First-principles data

| compound | system | method | remark | forward activation barrier from the adsorbed reactant [eV] |
|---|---|---|---|---|
| reaction Mo(CH3NCH2)(N(CH3)2)* → Mo(N(CH3)2)* + CH3NCH2* on Mo(110) | - | RPBE//rev-vdW-DF2 | - | 0.94 |
| reaction Ru(EtCp)(dmpd)* → Ru(cyclo[C(CHCH3)CHCHCHCH])(dmpd)* + H* on Ru(0001) precovered with 7.5 O per nm² | 1.59 nm² cell, dmpd: 2,4-dimethylpentadienyl | RPBE//rev-vdW-DF2 | the barrier may be too high, as the path starts above the reactants' lowest state; the reactant is unbound in this method, so this means little | 1.10 |